{"compound": "amorphous HfO₂ with 6.7 OH per 100 Å² of surface", "system": "reaction O-H* + Hf(NEtMe)4 → O-Hf(NEtMe)3* + HNEtMe (Hf(NEtMe)4 = tetrakis(ethylmethylamido)hafnium) at a full inhibitor layer of butylphosphonic acid (bound by BuPO3H2 + OH* → PC4H10O3* + H2O; 3.3 per nm²), less one molecule per cell,, cell footprint 1.19 nm²", "method": "r2SCAN+rVV10", "remark": "one patch of a glass that a learned potential made", "reacting H–N bond distance at the saddle point [Å]": 1.03, "reacting Hf–O bond distance at the saddle point [Å]": 3.04, "reacting O–H bond distance at the saddle point [Å]": 1.90, "reacting Hf–N bond distance at the saddle point [Å]": 2.28}
{"compound": "amorphous SiO₂ with 4.1 OH per 100 Å² of surface", "system": "reaction O-H* + Hf(NMe2)4 → O-Hf(NMe2)3* + HNMe2 (Hf(NMe2)4 = tetrakis(dimethylamido)hafnium) at a full inhibitor layer of benzotriazole (bound by benzotriazole + OH* → C6H4N3* + H2O; 2.1 per nm²), cell footprint 1.45 nm²", "method": "r2SCAN+rVV10", "remark": "one patch of a glass that a learned potential made; the slab has a lower form", "reacting H–N bond distance at the saddle point [Å]": 2.50, "reacting Hf–O bond distance at the saddle point [Å]": 2.44, "minimum reacting O-H separation at the transition state among 3 [Å]": 0.97, "longest of the 3 reacting O–H distances at the transition state [Å]": 1.62, "reacting Hf–N bond distance at the saddle point [Å]": 2.11}